Calculated properties

We ran r2SCAN-D4/SMD//B3LYP-D4 on the aqueous cleavage of the Si-N bond of Si(NH2)3-NHSiH3 (a cluster model of silicon nitride) by F⁻ (3 further explicit waters, etchant at 1 mol/L, associative path) (remark: this method missed its lab check; the change with temperature is unreliable; ωB97M-V's Si-N barriers are far below those from measured etch rates) and found that its log10 of the Eyring rate per bond in s⁻¹ (80 °C, 1 mol/L of etchant) is -0.3.
When the aqueous cleavage of the Sb-O bond of Sb(OH)2-OSb(OH)2 (a cluster model of the native oxide of a III-V compound of Sb) by water (pure water, 3 explicit water molecules added, via the associative pathway) is calculated with LC-ωPBE-D3(BJ)/SMD//B3LYP-D4 (remark: this method missed its lab check; the change with temperature is unreliable), the log10 of the Eyring rate per bond in s⁻¹ (80 °C, in pure water) is 0.5 and the log10 of the Eyring rate per bond in s⁻¹ (160 °C, in pure water) is 1.0.
We ran ωB97M-V/C-PCM//B3LYP-D4 on the aqueous cleavage of the As-O bond of As(OH)2-OAs(OH)2 (a cluster model of the native oxide of a III-V compound of As) by HF with H3O⁺ (1 M pre-complexed etchant, +3 explicit H2O, direct reaction, no adduct formed) (remark: this method missed its lab check; the change with temperature is unreliable) and found that its log10 of the Eyring rate per bond in s⁻¹ (80 °C, 1 mol/L of preassociated etchant) is 2.9.
When the aqueous cleavage of the Si-Si bond of SiH2(OH)-SiH2CH3 (a cluster model of carbon-doped silicon) by water (neat H₂O, direct path not via an adduct, 3 added explicit H₂O) is calculated with r2SCAN-D4/SMD//B3LYP-D4 (remark: this method missed its lab check; the change with temperature is unreliable), the log10 of the Eyring rate per bond in s⁻¹ (80 °C, in pure water) is -7.1 and the log10 of the Eyring rate per bond in s⁻¹ (160 °C, in pure water) is -4.8.
We ran DLPNO-CCSD(T)/CBS//B3LYP-D4 plus ωB97M-V/SMD solvation on HF-induced splitting of Si(OSiH3)(OH)2-OSiH3 (SiO2 model cluster) at its Si–O bond with H3O⁺ as co-reactant under aqueous conditions (associative route in 1 M pre-associated etchant with 3 extra explicit solvent waters) (remark: this method missed its lab check; the change with temperature is unreliable) and found that its log10 of the Eyring rate per bond in s⁻¹ (80 °C, 1 mol/L of preassociated etchant) is -0.5.
We ran ωB97M-V/C-PCM//B3LYP-D4 on the wet-etch step in which H3PO4 in water breaks the B-N bond of the SiBN cluster model B(OH)2-NHSiH3 (3 added explicit waters, c(etchant) = 1 mol/L, along the associative path) (remark: this method missed its lab check; the change with temperature is unreliable) and found that its log10 of the Eyring rate per bond in s⁻¹ (80 °C, 1 mol/L of etchant) is 3.4 and its log10 of the Eyring rate per bond in s⁻¹ (160 °C, 1 mol/L of etchant) is 3.4.
When the aqueous cleavage of the Si-O bond of SiH-O at a corner of the cage Si4O6, whose other corners bear H (a cluster model of hydrogen silsesquioxane) by HF (3 further explicit waters, etchant at 1 mol/L, associative path) is calculated with ωB97M-V/C-PCM//B3LYP-D4 (remark: this method missed its lab check; the change with temperature is unreliable), the log10 of the Eyring rate per bond in s⁻¹ (80 °C, 1 mol/L of etchant) is 5.1.
We ran LC-ωPBE-D3(BJ)/SMD//B3LYP-D4 on the nucleophilic cleavage by F⁻ of the Si–N bond in the Si(NHSiH3)3-NH2 cluster model of Si3N4 in aqueous media (3 added explicit waters, c(etchant) = 1 mol/L, along the associative path) (remark: this method missed its lab check; the change with temperature is unreliable; ωB97M-V's Si-N barriers are far below those from measured etch rates) and found that its log10 of the Eyring rate per bond in s⁻¹ (80 °C, 1 mol/L of etchant) is 0.4.